Calculated properties

With r²SCAN, we obtain for an O atom (bonded to 3 In and 1 Zn; 3.31 Å from the defect) at an O vacancy holding one H (charge -1; as H on metal; the missing O was bonded to 1 In and 2 Zn; nearest metals Zn at 1.2 Å, In at 1.8 Å, Zn at 2.0 Å, Zn at 3.2 Å and Zn at 3.3 Å) in amorphous multicomponent oxide with In, Ga and Zn cations in a mole ratio of 2:1:3 (remark: such values missed their lab check; a learned potential made the glass; it may ionize in a larger cell; metals trap two of the electrons, and in HSE06 such forms are almost never as stable as charge +1) a quadrupole coupling C_Q of ¹⁷O of -3.63 MHz and a field-gradient asymmetry η of 0.28.
With optB88-vdW//rev-vdW-DF2, we obtain for the reaction CH3OH* → CH3* + OH* on Mo(110) precovered with 2.3 acac per nm² (1.75 nm² cell, acac: acetylacetonate) (remark: the same calculation in rev-vdW-DF2 missed its lab check on clean surfaces' barriers; the layer has a lower arrangement that the search missed; the barrier may be too low, as DFT didn't follow the whole path) an activation barrier from the adsorbed reactant of 1.14 eV and an energy of the transition state relative to the gas-phase reactant of 0.33 eV.